DFT results

Compound, Space group, Case, Method, Result
YVSe4, I41/a, -, PBEsol+DMFT, largest persistent d-electron local moment in the paramagnet 0.091 Bohr magnetons; maximum short-time (τ = 0) d-shell moment 1.779 Bohr magnetons
trigonal Na2SrMnP2O8, "P-3m1, #164", on the lattice of Na2BaMnP2O8, PBEsol+DMFT, largest persistent d-electron local moment in the paramagnet 4.864 Bohr magnetons; maximum short-time (τ = 0) d-shell moment 4.877 Bohr magnetons
Ni3Si, Fm-3m, -, PBEsol+DMFT, largest persistent d-electron local moment in the paramagnet 0.104 Bohr magnetons; maximum short-time (τ = 0) d-shell moment 0.995 Bohr magnetons; quasiparticle mass enhancement 1.405
monoclinic Co2Nb3Ge4, "C2/m, #12", on the lattice of Co2Hf3Ge4, PBEsol+DMFT, largest persistent d-electron local moment in the paramagnet 0.322 Bohr magnetons; maximum short-time (τ = 0) d-shell moment 1.782 Bohr magnetons; quasiparticle mass enhancement 1.418
orthorhombic PtCo5Al6, "Cmmm, #65", -, PBEsol+DMFT, largest persistent d-electron local moment in the paramagnet 0.318 Bohr magnetons; maximum short-time (τ = 0) d-shell moment 1.353 Bohr magnetons; quasiparticle mass enhancement 1.593
orthorhombic FeNi5, "Cmmm, #65", +4.5% uniaxial strain along [001], PBEsol+DMFT, largest persistent d-electron local moment in the paramagnet 2.526 Bohr magnetons; maximum short-time (τ = 0) d-shell moment 2.752 Bohr magnetons
orthorhombic Ti2NbB4, "Immm, #71", -, PBEsol+DMFT, largest persistent d-electron local moment in the paramagnet 0.073 Bohr magnetons; maximum short-time (τ = 0) d-shell moment 1.673 Bohr magnetons; quasiparticle mass enhancement 1.102
tetragonal Ta6TiV3Ag2, "I4mm, #107", -, PBEsol+DMFT, largest persistent d-electron local moment in the paramagnet 0.370 Bohr magnetons; maximum short-time (τ = 0) d-shell moment 1.863 Bohr magnetons; quasiparticle mass enhancement 1.137